formula	space group	functional	remark	formation energy referenced to the Pm phases of Mg3HgSSe3 and Zn3HgSSe3 [meV per atom]
Mg2ZnHgSSe3	Pm	DFT (r2SCAN)	doubtful: it includes the strain energy of another functional's geometry	-8.776